Simulation summary

compound & symmetry & case & method & result & experiment \\
\hline
FeScSe$_3$ & C2/m & - & r2SCAN+rVV10 & density ρ 4.67 g/cm3; E$_{compound}$ − E$_{competing}$ phases 95 meV per atom; E$_{coh}$ per atom 4.53 eV/atom & - \\
F$_6$ScY & P2$_1$/m & - & r2SCAN meta-GGA & density ρ 4.48 g/cm3; E$_{compound}$ − E$_{competing}$ phases 35 meV per atom; E$_{coh}$ per atom 6.01 eV/atom & - \\
Bi$_2$CaO$_8$Sn & P2 & - & r2SCAN meta-GGA & density ρ 7.36 g/cm3; E$_{compound}$ − E$_{competing}$ phases 64 meV per atom; E$_{coh}$ per atom 4.26 eV/atom & - \\
Ge$_2$LiRbTe$_3$ & P6$_3$/m & NM calculation & r2SCAN+rVV10 & density ρ 4.33 g/cm3; E$_{coh}$ per atom 3.06 eV/atom & - \\
FeGeS$_2$ & P2$_1$/m & - & r2SCAN+rVV10 & density ρ 3.81 g/cm3; E$_{compound}$ − E$_{competing}$ phases 119 meV per atom; E$_{coh}$ per atom 4.10 eV/atom & - \\
Cr$_3$LaSn & P2$_1$/m & - & r2SCAN meta-GGA & density ρ 6.52 g/cm3; E$_{compound}$ − E$_{competing}$ phases 108 meV per atom; E$_{coh}$ per atom 3.79 eV/atom; DOS(E$_F$) 0.31 per eV per atom & - \\
Cu$_3$O$_4$ & P$\bar{1}$ & - & r2SCAN+U & density ρ 5.98 g/cm3; E$_{compound}$ − E$_{competing}$ phases 102 meV per atom & - \\
NbO(PO4) & I-4m2 & - & r2SCAN meta-GGA & density ρ 4.12 g/cm3; E$_{compound}$ − E$_{competing}$ phases 35 meV per atom; E$_{coh}$ per atom 6.07 eV/atom & - \\
BiCuO$_4$Ti & P4mm & - & r2SCAN+rVV10 & density ρ 5.95 g/cm3; E$_{compound}$ − E$_{competing}$ phases 160 meV per atom; E$_{coh}$ per atom 5.20 eV/atom & - \\
HfN$_4$Zn$_4$ & Pnma & - & r2SCAN meta-GGA & density ρ 7.61 g/cm3; E$_{compound}$ − E$_{competing}$ phases 37 meV per atom; E$_{coh}$ per atom 3.99 eV/atom & - \\
MnNi2Bi & Fm-3m & - & r2SCAN+rVV10 & density ρ 10.79 g/cm3; E$_{compound}$ − E$_{competing}$ phases 243 meV per atom; E$_{coh}$ per atom 3.89 eV/atom; DOS(E$_F$) 0.48 per eV per atom & - \\
O$_{12}$Sr$_4$TiV$_3$ & Im$\bar{3}$m & - & r2SCAN meta-GGA & density ρ 5.38 g/cm3; E$_{compound}$ − E$_{competing}$ phases 0 meV per atom; E$_{coh}$ per atom 6.14 eV/atom & - \\
BiF$_3$Sc$_2$ & P$\bar{1}$ & - & r2SCAN+rVV10 & density ρ 5.83 g/cm3; E$_{compound}$ − E$_{competing}$ phases 57 meV per atom; E$_{coh}$ per atom 5.36 eV/atom; DOS(E$_F$) 0.06 per eV per atom & - \\
GePd$_6$SbSn & P$\bar{6}$ & - & r2SCAN meta-GGA & density ρ 10.64 g/cm3; E$_{compound}$ − E$_{competing}$ phases -8 meV per atom; E$_{coh}$ per atom 4.33 eV/atom; DOS(E$_F$) 0.16 per eV per atom & - \\
NdO$_4$P & P2$_1$/c & - & r2SCAN meta-GGA & density ρ 5.40 g/cm3; E$_{compound}$ − E$_{competing}$ phases -174 meV per atom & density 5.43 g/cm³ (monazite, natural mineral, calculated from cell) \\
MoO$_4$Sb & P$\bar{4}$2$_1$m & - & r2SCAN+U & density ρ 6.51 g/cm3; E$_{compound}$ − E$_{competing}$ phases -5 meV per atom & - \\
CaMg3Nb5 & P4mm & - & r2SCAN meta-GGA & density ρ 4.88 g/cm3; E$_{compound}$ − E$_{competing}$ phases 69 meV per atom; E$_{coh}$ per atom 4.35 eV/atom; DOS(E$_F$) 0.94 per eV per atom & - \\
Ga4O3 & P212121 & - & r2SCAN meta-GGA & density ρ 5.05 g/cm3; E$_{compound}$ − E$_{competing}$ phases 129 meV per atom; E$_{coh}$ per atom 4.23 eV/atom & - \\
C$_3$N$_6$Y$_2$ & C2/m & - & r2SCAN meta-GGA & density ρ 3.53 g/cm3; E$_{compound}$ − E$_{competing}$ phases -217 meV per atom; E$_{coh}$ per atom 6.37 eV/atom & - \\
SrNbWTe5 & P-1 & - & r2SCAN meta-GGA & density ρ 6.87 g/cm3; E$_{compound}$ − E$_{competing}$ phases 69 meV per atom; E$_{coh}$ per atom 4.13 eV/atom; DOS(E$_F$) 0.41 per eV per atom & - \\
IrO$_5$Ru$_2$ & C2/m & - & r2SCAN meta-GGA & density ρ 8.95 g/cm3; E$_{compound}$ − E$_{competing}$ phases 87 meV per atom; E$_{coh}$ per atom 5.23 eV/atom; DOS(E$_F$) 0.47 per eV per atom & - \\
Rb7InGe8Te12 & R3 & - & r2SCAN+rVV10 & density ρ 4.54 g/cm3; E$_{compound}$ − E$_{competing}$ phases 120 meV per atom; E$_{coh}$ per atom 3.03 eV/atom & - \\
ZrVGe2 & P4/nmm & - & r2SCAN meta-GGA & density ρ 7.02 g/cm3; E$_{compound}$ − E$_{competing}$ phases 44 meV per atom; E$_{coh}$ per atom 5.15 eV/atom; DOS(E$_F$) 0.31 per eV per atom & - \\
Co$_3$CuO$_4$ & P$\bar{3}$m1 & - & r2SCAN+U & density ρ 6.07 g/cm3; E$_{compound}$ − E$_{competing}$ phases 73 meV per atom; DOS(E$_F$) 0.31 per eV per atom & - \\